amorphous HfO$_{2}$ surface with an OH density of 6.7 nm⁻², tetrakis(dimethylamido)hafnium adsorbed on a full inhibitor layer of CF3C2H4SH (bound by CF3C2H4SH + OH* → C3H4SF3* + H2O; 3.3 per nm²), supercell area of 1.19 nm² by r²SCAN+rVV10 (remark: one patch of a glass that a learned potential made) => shortest intermolecular H···H contact (molecule to inhibitor) 2.03 angstrom, height of the precursor Hf atom above the topmost heavy atom of the undisturbed layer 0.1 angstrom, net Bader charge of the adsorbed molecule 0.03 e
clean TiN(100), reaction LaCp3 → C15H14La* + H* (by C-H scission, on the surface's metal atoms; LaCp3 = tris(cyclopentadienyl)lanthanum) at a full inhibitor layer of butanethiol (bound by BuSH → C4H9S* + ½ H2; 5.6 per nm²), less one molecule per cell,, at a gas pressure of 10 Pa, in a 1.78 nm² simulation cell by transition-state theory on rev-vdW-DF2//r²SCAN+rVV10 (remark: not checked against measurements; from a constrained structure, not a true saddle; the inhibitors move aside, over an unknown barrier; the reference layer relaxed to a lower form; with estimated vibrations) => common logarithm of the forward reaction rate coefficient (per second, from the adsorbed state) at 250 °C -21.8